Formula, Symmetry, Case, Theory, True stress in tension at 1% strain [GPa], True stress in tension at 2.5% strain [GPa], True stress in tension at 5% strain [GPa], True stress in tension at 5.6% strain [GPa], True stress in tension at 6.2% strain [GPa], True stress in tension at 7.5% strain [GPa]
Cu, "Fm-3m, #225", "ordered Ta-for-Cu substitution (1 per 16 Cu sites), neutral Cu₁₅Ta cell of space group Im-3m, uniaxial tension along [110], other stress components relaxed", GGA-PBEsol, 1.26, 2.72, 4.22, 4.34, 4.42, 4.31